Calculations on an O atom (bonded to 2 Ga and 1 Zn at 1.82 to 2.03 Å) (the lower in coupling of 2 such) in amorphous InGaZnO<sub>4</sub> with a low mass density of 5.53 g cm⁻³ (defect-free, quenched sample 8) with LAK on r²SCAN geometries (remark: such values missed their lab check; a learned potential made the glass) yield a ¹⁷O QCC (C_Q) of 4.72 MHz.